[r2SCAN] NbSn [Cmcm], (001) surface, thickness t = 11.1 Å: surface energy per unit area = 1.96 J/m^2
[HSE06] GaAl2N3 [I-4m2], (100) surface, thickness t = 9.4 Å: surface energy per unit area = 2.27 J/m^2
[r2SCAN+rVV10+SOC] Ca2Pd3 [P4/mbm], (100) surface, thickness t = 14.0 Å (remark: doubtful: it includes the strain energy of another functional's geometry): surface energy per unit area = 1.12 J/m^2
[EAM (force field)] Ta3Mo5 [I4/mmm], (100) surface, thickness t = 11.2 Å: surface energy per unit area = 2.18 J/m^2